Calculated properties

We ran r2SCAN molecular dynamics on one impact of a neutral 12 eV H atom on bare Si(100), with buckled dimers (p(2×2)) (incident along the normal, aimed at a point 0.1 Å from the middle of the widest gap between the top atoms, on a line that passes 2.00 Å from Si 1.4 Å below the top and 0.10 Å from Si 2.7 Å below the top, slab at 0 K, depths below the host's highest atom, negative above it) (remark: one trajectory, not a mean) and found that its substrate kinetic energy E_k at 59.5 fs is 0.69 eV.